{"formula": "thortveitite-type yttrium disilicate", "case": "Sc_Y center, with 10% scandium", "xc": "HSEsol", "theoretical largest gap near EF [eV]": 6.571, "theoretical HOMO-LUMO energy gap ΔEHL [eV]": 6.571}
{"formula": "YKSiS4", "sg": "P2_1, monoclinic", "case": "Zr_Y center, sublattice concentration 1/4", "xc": "r²SCAN+D3(BJ)", "substitution energy E_sub [eV]": 2.3}
{"formula": "InRh4Hf3", "sg": "R-3m, rhombohedral", "case": "neutral V_Rh center (8-fold site), 32-atom simulation cell, with respect to the elemental phases", "xc": "PET-OMAD-S (machine-learned potential)", "defect formation enthalpy ΔHf [eV]": 1.7}
{"formula": "CaPtGa2", "case": "(010) film, about 10 Å thick", "xc": "optB88-vdW", "N(E) within ~0.2 eV of EF [states/eV per atom]": 0.529}
{"formula": "Mg8N4HF3", "sg": "R-3m, rhombohedral", "xc": "optB88-vdW", "remark": "doubtful", "reciprocal of the direction-averaged inverse hole effective mass [m₀]": 0.856}
{"formula": "CuHf6Te2", "case": "thin (10-10)-oriented layer, about 13 Å thick, orientation given in the ordered crystal's axes, with zirconium in place of the outermost hafnium", "xc": "r²SCAN", "degree of spin polarisation around EF [%]": 17.32, "maximum local spin moment [μB]": 0.646}
{"formula": "ordered AlAs0.125Sb0.875", "sg": "P3m1, trigonal", "case": "Ge_Al center (site 6 of 8), sublattice concentration 1/32", "xc": "HSE", "theoretical HOMO-LUMO energy gap ΔEHL [eV]": 0.000}
{"formula": "Pb3ZnSe4", "sg": "Pm-3m, cubic", "xc": "r²SCAN", "average volume per atom [Å³ per atom]": 27}
{"formula": "Mo6WTa", "sg": "P4/mmm, tetragonal", "case": "neutral Ta_Mo center (site 3 of 3), 32-atom supercell", "xc": "r²SCAN+SOC", "N(E) within ~0.4 eV of EF [states/eV per atom]": 0.447}
{"formula": "Pd3C", "sg": "P6_322, hexagonal", "xc": "LAK", "remark": "doubtful: it includes the strain energy of another functional's geometry", "formation enthalpy [eV/atom]": 0.2}
{"formula": "Ca2ZnNAs", "sg": "P21/m", "case": "(100) surface, 19.0 Å film", "xc": "PBEsol+D3", "remark": "doubtful: it includes the strain energy of another functional's geometry", "specific surface energy [J/m²]": 1.1}
{"formula": "VTi5N3", "sg": "Cmmm, orthorhombic", "case": "Ta_V center, sublattice concentration 1/4", "xc": "r²SCAN", "unit-cell edge length a [angstrom]": 6.978, "length of lattice vector b [angstrom]": 20.73, "c-axis lattice parameter [angstrom]": 3.008, "mean dopant-site bond length (CN = 3) [angstrom]": 2.108, "lattice volume change on a per-atom basis [%]": 1.087}
{"formula": "AgAuMg2", "sg": "P4/mmm, tetragonal", "case": "neutral V_Au center, 32-atom supercell", "xc": "r²SCAN-L", "N(E) within ~0.4 eV of EF [states/eV per atom]": 0.287}
{"formula": "WGeAs (010) surface", "sg": "C2/m, monoclinic", "case": "slab thickness = 8.1 Å", "xc": "r²SCAN", "E_vac − EF [eV]": 4.9}
{"formula": "FeZnYO6", "sg": "P312, trigonal", "xc": "r²SCAN", "theoretical electronic band gap [eV]": 0.0}
{"formula": "SnTaSc2Ba4O12", "sg": "I4/mmm, tetragonal", "xc": "r²SCAN", "average volume per atom [Å³ per atom]": 14}